With HSE06@PBE, we obtain for Bi2Se3 [Pnma] (-1.6% biaxial strain in the (010) plane) a calculated direct band gap of 1.270 eV. When unstrained Bi2Se3 (R-3m) is measured, the band gap is 0.3 eV (298 K).